Calculated properties

CuAgSr₂Se₄ in C2/m was studied in r²SCAN, where its formation energy equals -1.13 eV per atom.
Within SCAN+rVV10, As₂Te₅ in Fdd2 is found to have a volume of 38.5 Å³ per atom.
ordered CuS₀.₅Te₀.₅ in R3m was studied in r²SCAN, where its calculated band gap equals 0.00 eV.
Within HSE06, GaAu₂BaGe in I4̄m2 (biaxially strained by -1.5% in the (110) plane) (remark: without LO-TO splitting) is found to have a highest zone-center phonon frequency of 170 cm⁻¹.
Mg2GeO4 in I-42d was studied in r²SCAN, where its highest zone-centre vibration of the computed cell equals 781.3 cm⁻¹.
Pb3FeNb2O9 in P-3m1 was studied in r²SCAN, where its calculated band gap equals 0.00 eV.
ordered CuInS₀.₅TeSe₀.₅ in P1 was studied in HSE06, where its calculated band gap equals 0.94 eV.
Within PET-MAD-S 1.6 (machine-learned potential), ordered CdAs₀.₅P₁.₅ in C2 is found to have a shear modulus (Hill average) of 23.86 GPa, a Young's modulus (Hill average) of 60.61 GPa, a highest zone-centre vibration of the computed cell of 423.1 cm⁻¹, an energy of mixing from CdAs2 and CdP2 in the I4122 structure of 9.786 meV/atom, a Poisson's ratio (Hill average) of 0.270 and a longitudinal speed of sound in a polycrystal of 4.028 km/s.
Within PET-OMat-S+D3(BJ) (machine-learned potential), Al2SeS in P2/m is found to have a bulk modulus of 31 GPa.
Within PBEsol, Ga₂Ru in I4/mmm is found to have a calculated band gap of 0.00 eV. In the lab, Ga2Ru (Fddd) shows a band gap of 0.42 eV.
orthorhombic copper germanate in Pmma (biaxially strained by +0.5% in the (001) plane) was studied in r²SCAN+rVV10 (remark: not the ground state), where its largest spin moment on one atom equals 0.688 μB.
HfPt5 in Cmmm was studied in AM05, where its volume equals 15.4 Å³ per atom.
Within PET-MAD-S 1.6 (machine-learned potential), InGa₂AsBi₂ in I4̄m2 is found to have a volume of 30.8 Å³ per atom.
ordered Sr₀.₇₅Ca₀.₂₅Ag₂ in Cm was studied in SevenNet-l3i5 (machine-learned potential), where its transverse speed of sound in a polycrystal equals 1.472 km/s and its elastic Debye temperature equals 166.6 K.
Within HSE06, ScCd₂Ge in P4/mmm is found to have a formation energy of -0.34 eV per atom.
Within rev-vdW-DF2, Pt₃CaP in I4mm is found to have a formation energy of -0.85 eV per atom.